Computed values

harmonic transition-state theory on r²SCAN+rVV10//rev-vdW-DF2 run on the reaction Al(N(CH3)2)Cl2* → AlCl2* + N(CH3)2* on Al/Ir-terminated IrAl(110) (remark: the same calculation in rev-vdW-DF2 missed its lab check on barriers) finished: log10 of the forward rate coefficient in s⁻¹ at 200 °C = 4.4, log10 of the forward rate coefficient in s⁻¹ at 300 °C = 5.8, log10 of the forward rate coefficient in s⁻¹ at 400 °C = 6.9, log10 of the backward rate constant in site⁻¹ s⁻¹ at 300 °C and unit coverages = 8.6, log10 of the reactive sticking coefficient at 300 °C = 0.0
harmonic transition-state theory on optB88-vdW//rev-vdW-DF2 run on CH3CH2C(O)CHCCHC(a) → CH3CHC(O)CHCCHC(a) + H(a) on the Ru(0001) facet (remark: the same calculation in rev-vdW-DF2 missed its lab check on barriers) finished: log10 of the forward rate coefficient in s⁻¹ at 200 °C = 9.0, log10 of the forward rate coefficient in s⁻¹ at 300 °C = 9.7, log10 of the forward rate coefficient in s⁻¹ at 400 °C = 10.2, log10 of the backward rate constant in site⁻¹ s⁻¹ at 300 °C and unit coverages = 7.9
harmonic transition-state theory on rev-vdW-DF2 run on the reaction SiHCl* → SiH* + Cl* on Si-terminated NbSi2(10-12) (remark: this method missed its lab check on barriers; the saddle is mainly another motion than the bond's breaking) finished: log10 of the forward rate coefficient in s⁻¹ at 200 °C = 8.6, log10 of the forward rate coefficient in s⁻¹ at 300 °C = 9.3, log10 of the forward rate coefficient in s⁻¹ at 400 °C = 9.8, log10 of the backward rate constant in site⁻¹ s⁻¹ at 300 °C and unit coverages = 5.1
harmonic transition-state theory on RPBE//rev-vdW-DF2 run on splitting of chemisorbed SiClF into adsorbed SiCl and a fluorine adatom on Si-terminated WSi2(112) with the tetragonal structure finished: log10 of the forward rate coefficient in s⁻¹ at 200 °C = 4.7, log10 of the forward rate coefficient in s⁻¹ at 300 °C = 6.1, log10 of the forward rate coefficient in s⁻¹ at 400 °C = 7.1, log10 of the backward rate constant in site⁻¹ s⁻¹ at 300 °C and unit coverages = 3.4
harmonic transition-state theory on optB88-vdW//rev-vdW-DF2 run on reaction AlH2(acac)* → AlH(acac)* + H* on Ir(111), acac: acetylacetonate (remark: the same calculation in rev-vdW-DF2 missed its lab check on barriers; a bond is so stretched that an adsorbate may be little more than its pieces) finished: log10 of the forward rate coefficient in s⁻¹ at 200 °C = 12.8, log10 of the forward rate coefficient in s⁻¹ at 300 °C = 12.9, log10 of the forward rate coefficient in s⁻¹ at 400 °C = 13.0
harmonic transition-state theory on rev-vdW-DF2 run on the reaction SiH2Cl* → SiH2* + Cl* on Si-terminated TiSi(210) (axes b < c < a) (remark: this method missed its lab check on barriers) finished: log10 of the forward rate coefficient in s⁻¹ at 200 °C = 12.2, log10 of the forward rate coefficient in s⁻¹ at 300 °C = 12.3, log10 of the forward rate coefficient in s⁻¹ at 400 °C = 12.4, log10 of the backward rate constant in site⁻¹ s⁻¹ at 300 °C and unit coverages = 10.7
harmonic transition-state theory on optB88-vdW//rev-vdW-DF2 run on C2H2(a) → CHC(a) + H(a) on the Mo(110) facet (remark: the same calculation in rev-vdW-DF2 missed its lab check on barriers) finished: log10 of the forward rate coefficient in s⁻¹ at 200 °C = 3.2, log10 of the forward rate coefficient in s⁻¹ at 300 °C = 5.0, log10 of the forward rate coefficient in s⁻¹ at 400 °C = 6.3, log10 of the backward rate constant in site⁻¹ s⁻¹ at 300 °C and unit coverages = 4.0, log10 of the reactive sticking coefficient at 300 °C = 0.0
harmonic transition-state theory on optB88-vdW//rev-vdW-DF2 run on CCC* → C2* + C* on Si-terminated NiSi2(111) (remark: the same calculation in rev-vdW-DF2 missed its lab check on barriers; the surface itself rearranges) finished: log10 of the forward rate coefficient in s⁻¹ at 200 °C = -4.6, log10 of the forward rate coefficient in s⁻¹ at 300 °C = -1.5, log10 of the forward rate coefficient in s⁻¹ at 400 °C = 0.6, log10 of the backward rate constant in site⁻¹ s⁻¹ at 300 °C and unit coverages = 5.5